DFT results

According to PBEsol, ordered Mg1.5Cd0.5HF3 (C2/m) (remark: doubtful: the cell and its end members may not have kept one structure) has a mixing energy relative to Mg3CdF8 and Mg3CdH8 in the Cmmm structure of -28.61 meV per atom.